wurtzite AlN (P63mc), Be on Al's site next to S on N's site, charge 0, atom: Al with 3 N at 1.85 to 1.86 Å and 1 S at 2.24 Å, 2.2 Å from the defect
functional: r2SCAN ΔSCF
remark: such values missed their lab check, which had only other elements
Al 2p core-level shift relative to the perfect crystal: 0.17 eV
Al 2p initial-state CLS vs. defect-free bulk: 0.27 eV
final-state contribution to the Al 2p core-level shift relative to the perfect crystal: -0.10 eV

Ni2Si (dinickel silicide) (Pnma), Be diffusing by the vacancy mechanism, on Ni's site, paired with a vacancy of Ni, axes b < a < c, rich limits set by the pure elements or spontaneous vacancies, ignoring other compounds
functional: DFT (r2SCAN)
remark: this method missed its lab check; diffusion in real samples may be far faster
activation energy for diffusion including vacancy formation in the nickel-rich limit: 2.24 eV
activation energy for diffusion including vacancy formation in the silicon-rich limit: 1.45 eV

initially bare amorphous Al2O3 slab with 5.4 O/nm² removed and 2 Br added in place of each, 1.11 nm² cell
functional: r2SCAN+rVV10
remark: a rebuilt layer, which a real surface needn't reach; from a provisional projection; one patch of a glass that a learned potential made; the slab may be too thin
average ICOHP of the Br-Al bonds for added Br coordinated to 1 Al: -6.86 eV
avg. Br-Al bond order from ICOBI, added Br on 1 Al: 0.95

amorphous InGaO_x (In/Ga = 1/2), O atom (bonded to 3 Ga; 3.99 Å from the defect) at interstitial H (charge +1; as a hydroxyl; nearest metals Ga at 2.4 Å, In at 2.6 Å, In at 2.7 Å, In at 3.0 Å and Ga at 3.1 Å)
functional: DFT (r2SCAN)
remark: such values missed their lab check; a learned potential made the glass
¹⁷O quadrupole coupling constant (C_Q): 5.51 MHz
EFG tensor asymmetry: 0.45

elementary step MoO2F2* → MoO2F* + F* on Si-covered Mo(110) with 10.7 preadsorbed Si atoms per nm², 1.12 nm² cell
functional: harmonic transition-state theory on RPBE//rev-vdW-DF2
remark: no saddle, as the path falls straight to the products; may be too fast, as any rise to the separated fragments isn't counted
log₁₀ of the surface reaction probability per collision from the gas phase at 300 °C: 0.0

amorphous GaZnO_x (Ga/Zn = 1/5), Zn atom (bonded to 4 O; 3.16 Å from the defect) at an O vacancy holding one H (charge -1; as H on metal; the missing O was bonded to 5 Zn; nearest metals Zn at 2.0 Å, Zn at 2.0 Å, Zn at 2.2 Å, Zn at 2.4 Å and Zn at 2.5 Å)
functional: HSE06 on r2SCAN geometries
remark: such values missed their lab check; a learned potential made the glass; it may ionize in a larger cell; metals trap two of the electrons, and in HSE06 such forms are almost never as stable as charge +1
C_Q (e²qQ/h) of ⁶⁷Zn: -12.6 MHz

Ru36Al54C10 in amorphous form, melt-quenched
functional: r2SCAN on PBEsol geometries
remark: some light atoms bonded to each other; not fully relaxed; a learned potential made the glass
approximate fraction of the projected DOS at the Fermi energy on Ru atoms: 88 %
approximate fraction of the projected DOS at the Fermi energy on Al atoms: 9 %
approximate fraction of the projected DOS at the Fermi energy on C atoms: 3 %

a-InGaZnO (In:Ga:Zn = 5:1:6), In atom (bonded to 6 O; 2.75 Å from the defect) at interstitial H (charge +1; as a hydroxyl; nearest metals Zn at 2.4 Å, Ga at 2.6 Å, Zn at 2.6 Å, Zn at 2.7 Å and In at 2.8 Å)
functional: DFT (r2SCAN)
remark: such values missed their lab check, which had only other elements; a learned potential made the glass
¹¹⁵In NQCC (C_Q): 188 MHz
EFG tensor asymmetry: 0.50

gaseous SbEt2, name: diethylantimony
functional: G0W0@ωB97X-D3(BJ)//ωB97X-D3(BJ)
remark: not checked against measurements
E_B of occupied level 13 (numbered from the HOMO, degenerate levels grouped): 20.2 eV
E_B of occupied level 14 (numbered from the HOMO, degenerate levels grouped): 20.4 eV
E_B of occupied level 15 (numbered from the HOMO, degenerate levels grouped): 24.1 eV

zincite (zinc(II) oxide), nearest-neighbor Li_{i}–N_{O} pair, charge 0, Cs symmetry, local vibrational mode: the 6th highest of 6, mostly of atoms other than the defect's N and Li, in a phonon gap
functional: DFT (r2SCAN)
remark: its lab check passed, but had no case like this
wave number within the harmonic approximation: 354 cm⁻¹
¹⁸O-labelled mode wavenumber in the harmonic approximation (label replacing one ¹⁶O at 1.91 Å from the Li of the defect): 340 cm⁻¹

otherwise unpassivated AlSb(110) surface, reaction CH3* + H* → CH4(g) (recombinative desorption) at two bonded surface atoms (Al-CH3 and Sb-H), 1.61 nm² cell
functional: r2SCAN+rVV10
transition-state Bader charge of the reacting Sb atom: -1.11 e
transition-state Bader charge of the reacting Al atom: 1.94 e
transition-state Bader charge of the reacting H atom: -0.26 e
transition-state Bader charge of the reacting C atom: -0.59 e

the aqueous cleavage of the Sc-O bond of ScCl2(H2O)-OSc(OH)2(H2O) (a cluster model of Sc2O3) by H2O2 (keeping its O-O bond), 3 further explicit waters, etchant at 1 mol/L, a path on which the metal first binds the new group
functional: LC-ωPBE-D3(BJ)/SMD//B3LYP-D4
remark: this method missed its lab check; the change with temperature is unreliable; the metal has fewer neighbors than in many solids, so may react far more easily than its film; the metal may hold too few waters; ωB97M-V's barriers on metals are below measured ones; forms with a further bridge, which can be much lower, were left out
lg(k/s⁻¹) per bond from Eyring theory at 80 °C and c(etchant) = 1 mol/L: 5.4

aqueous Sn-O scission with F⁻ as the etching species (Sn(OH)3-OSn(OH)3 cluster for SnO2), 6 further explicit waters, etchant at 1 mol/L, a path on which the metal first binds the new group
functional: PBE0-D3(BJ)/SMD//B3LYP-D4
remark: this method missed its lab check; no saddle was found, so a constrained structure stands in for it; includes the metal's uptake of water; the metal may hold too few waters; forms with a further bridge, which can be much lower, were left out
free energy of the second transition state (Sn–O bond breaking) relative to the isolated reactants at 25 °C: -77.6 kJ mol⁻¹

4H-SiC (P63mc), Ga on Si's site next to O on C's site, 4H polytype, charge +1, on the Si site with 4 C at 1.89 to 1.90 Å and the C site with 4 Si at 1.88 to 1.90 Å, atom: C with 3 Si at 1.85 to 1.88 Å and 1 Ga at 1.94 Å, 1.9 Å from the defect
functional: r2SCAN ΔSCF
remark: such values missed their lab check
C 1s core-level shift relative to the same site in the perfect crystal: 0.05 eV
C 1s BE shift referenced to the mean over C sites in the pristine host: 0.08 eV
initial-state term of ΔE_B(C 1s) (defective minus perfect crystal, same site): 0.12 eV
final-state contribution to the C 1s core-level shift relative to the same site in the perfect crystal: -0.07 eV

beta-Ga2O3 (C2/m), Pb on Ga's site, on the Ga site with 6 O neighbours at a mean 2.00 Å, net spin 0 μB at charge +1 and 1 μB at charge 0
functional: DFT (r2SCAN)
remark: one charge is never the lowest (negative U); this method missed its lab check
donor level (1+/0) above E_v: 2.47 eV
donor level (1+/0) below E_c: 0.55 eV

GaN with dual cation substitution by Be (12.5%) and Sn (12.5%) in the layered-hexagonal (h-BN-type) phase, layers held planar, stress-free, one quasi-random Ga36Be6Sn6N48 cell
functional: HSE06 on r2SCAN+rVV10 geometries
remark: not checked against measurements
energy referenced to the wurtzite polymorph: 409.9 meV per formula unit

Al(CH3)3Br(ads) → Al(CH3)3(ads) + Br(ads) on Al3Ta(110) (Al termination, C precoverage 8.6 nm⁻²), 1.4 nm² cell
functional: optB88-vdW//rev-vdW-DF2
remark: the same calculation in rev-vdW-DF2 missed its lab check on clean surfaces' barriers; the surface itself rearranges; the layer rearranges into a lower form than its reference; the layer has a lower arrangement that the search missed; counts from the reactant's rearranged layer; may include a further rebuilding of the surface
barrier height from the adsorbed reactant to the transition state: 0.64 eV

NiCl2(ads) → NiCl(ads) + Cl(ads) on NiSi2(111) (Si termination, Ni precoverage 15.6 nm⁻²), 1.15 nm² cell
functional: r2SCAN+rVV10//rev-vdW-DF2
remark: this method puts whole depositions too far uphill
energy of reaction with all species adsorbed separately: 0.41 eV

Sr adatom on a free-standing 1T-PtS2 monolayer with a nearest-neighbour S divacancy across the layer, one vacancy in the top and one in the bottom face, where it lands
functional: r2SCAN+rVV10
Bader partial charge of strontium: 1.55 e
Hirshfeld spin moment of Sr: 0.00 μ_B
total magnetisation: 0.0 μ_B
closest Sr–S distance: 2.83 angstrom
closest Sr–Pt distance: 2.90 angstrom

the reaction Mo((CH3)3CN)2(N(CH3)2)2* → Mo((CH3)3CN)(N(CH3)2)2* + (CH3)3CN* on Si-terminated tetragonal MoSi2(112) precovered with 19.4 Mo per nm², 1.65 nm² cell
functional: rev-vdW-DF2
remark: this method missed its lab check on clean surfaces' barriers; only an estimate, as no saddle converged
transition-state level on the energy profile, with the gas-phase reactant as zero: -5.77 eV

the reaction Rh(EtCp)(cod)* → Rh(cyclo[C(CHCH3)CHCHCHCH])(cod)* + H* on Rh(211) precovered with 11.2 H per nm², 1.78 nm² cell, cod: 1,5-cyclooctadiene
functional: harmonic transition-state theory on RPBE//rev-vdW-DF2
remark: may be too fast, as any rise to the separated fragments isn't counted
log10 of the probability of reaction per impinging gas molecule at 300 °C, provided the layer does not block it: -22.0

BAs (F-43m) with a substitutional germanium concentration of 1.1×10²¹ cm⁻³ (3.12% of the boron sublattice), periodic array of neutral dopants, at the undoped r2SCAN lattice, no spin-orbit coupling
functional: DFT (r2SCAN)
remark: not checked against measurements
E_F − E_C (undoped host with the same number of electrons in jellium): 0.301 eV

C-doped Pca2₁ HfO2 with C substituting on 1.56% of the anion sublattice and compensating O vacancies on 1.56% of O sites, stress-free, Hf32CO62 cell, single domain, axis 1 the long one and 3 along the polarization as counted from fluorite
functional: DFT-PBEsol
remark: not checked against measurements
piezoelectric charge coefficient (d33): -1.3 pm/V
piezoelectric charge coefficient (d31): -2.6 pm/V
piezoelectric charge coefficient (d32): -1.5 pm/V
piezoelectric charge coefficient (d15): -1.9 pm/V
piezoelectric charge coefficient (d24): 9.1 pm/V
d33,f of a substrate-clamped film along the c axis: -2.57 pm/V

Sr-doped, O-deficient Pca2_1 HfO2 with Sr on 3.12% of cation sites and O vacancies on 1.56% (charge-compensating) plus 1.56% (uncompensated) of the O sites, stress-free, one quasi-random Hf31SrO62 cell, uniform polarization reversal with oxygen crossing the cation planes, through Pbcm
functional: HSE06 on r2SCAN+rVV10 geometries
remark: not checked against measurements
polarisation switching barrier: 189.3 meV per formula unit